DFT results

1. InPd5 in R32, rhombohedral, neutral palladium vacancy (next to 3 In and 9 Pd), 24-atom cell: HSE density of states within about 0.4 eV of the Fermi level 0.518 states/eV per atom
2. Pd7Au2 in P-31m, neutral Pd-on-Au antisite, 27-atom cell, Au-rich: r²SCAN formation energy 0.19 eV